rhombohedral perovskite lanthanum aluminum oxide, $\mathrm{Mg_{Al}}$
functional: DFT-r2SCAN
closest magnesium–oxygen distance, charge state 0: 1.98 Å
displacement of Mg from the lattice site in charge state 0: 0.02 Å
closest magnesium–oxygen distance, charge state -1: 1.99 Å
displacement of Mg from the lattice site in charge state -1: 0.00 Å